Within PET-OMat-S (machine-learned potential), monoclinic Ge4S2SeTe (Cm) (remark: doubtful: it includes the strain energy of another functional's geometry) is found to have a relative energy vs. the Pm ordering with 22% heteroatomic pairs of -1.422 meV/atom.